DFT results

compound & space group & system & functional & remark & result \\
\hline
Cd$_7$Hg$_8$YO$_{16}$ & C2/m, #12 & - & DFT-HSE06 & - & energy of formation -0.88 eV/atom \\
NiNb$_2$S$_5$ & Cmcm, #63 & - & r²SCAN+rVV10 & - & net moment 0.00 μB/atom \\
AlSrSiN$_3$ & Cc, #9 & - & DFT-r2SCAN & - & volume 12.2 Å³/atom \\
In2SeS5 & P1 & - & G0W0 with spin-orbit coupling & - & calculated band gap 2.76 eV \\
K4TeO5 & I4 & (132) surface & DFT-r2SCAN & may be polar & surface energy 0.50 J/m2 \\
Na5Ag3S4 & Pccm & - & DFT-r2SCAN & - & density 3.42 g/cm³; energy above competing phases 148 meV/atom; cohesive energy 2.89 eV/atom \\
CrUC$_2$ & Pnma, #62 & - & DFT-r2SCAN & - & largest atomic moment 1.49 μB; magnetisation 0.00 T; size of the spin polarisation at Fermi level 0.00 %; lead of parallel spins over the best other order -55 meV per magnetic atom \\
Al$_9$Pt$_4$Sc$_{11}$ & Cmmm, #65 & - & DFT-r2SCAN & - & calculated band gap 0.00 eV \\
In$_6$Cu$_6$Y & Immm, #71 & - & RPBE & - & adsorption energy of HCOO by RPBE -1.97 eV \\
TmFe4Si2 & Pnnm & - & DFT-r2SCAN & - & energy of formation -0.41 eV/atom \\
GaSr$_{11}$Ba$_{24}$O$_{36}$ & Pm, #6 & (011) facet & DFT-r2SCAN & - & surface energy 0.44 J/m2 \\
AlSc$_3$O$_6$ & R$\bar{3}$, #148 & - & DFT-HSE06 & - & energy of formation -3.59 eV/atom \\
Hf$_4$CuN$_3$ & R$\bar{3}$m, #166 & - & DFT-r2SCAN & - & net moment 0.00 μB/atom \\
Zn$_8$Ge$_4$Si$_4$SbP$_{15}$ & P1, #1 & - & r²SCANh & - & calculated band gap 1.76 eV \\
ZnMg$_2$O$_3$ & Immm, #71 & (130) facet & the study of adsorption in HSE06+D4 (starting from r²SCAN's structures) & - & adsorption energy of H2O by HSE06+D4 -0.63 eV \\
Co10Ge3O16 & R-3m & - & r²SCAN+U & - & bulk modulus 182 GPa \\
MoSn$_{15}$Bi$_{16}$O$_{56}$ & P$\bar{1}$, #2 & - & DFT-r2SCAN & - & volume 13.8 Å³/atom \\
Ir$_2$Si & Pnma, #62 & (011) facet & DFT-r2SCAN & - & surface energy 2.33 J/m2 \\
Co$_{15}$Mn$_2$Ho$_2$ & R$\bar{3}$m, #166 & - & DFT-r2SCAN & - & energy of formation -0.12 eV/atom \\
orthorhombic Fe4ErGe2 & #58 & - & DFT-r2SCAN & - & density 8.57 g/cm³; energy above competing phases 34 meV/atom; states at Fermi level 0.45 per eV per atom \\
Ga$_4$Co$_4$Ho$_3$ & Immm, #71 & (100) facet & DFT-r2SCAN & - & work function 3.47 eV \\
Pr$_2$N & R$\bar{3}$m, #166 & - & DFT-r2SCAN & - & shear modulus 19 GPa; Young's modulus 50 GPa \\
TiNa$_2$Br$_6$ & R$\bar{3}$, #148 & (0001) facet & HSE06, as a correction to r²SCAN+rVV10 & - & ionisation energy by HSE06 7.70 eV; electron affinity by HSE06 at the most stable face 5.07 eV \\
Sn$_4$As$_3$ & R$\bar{3}$m, #166 & - & r²SCAN+rVV10 & - & energy of formation -0.09 eV/atom \\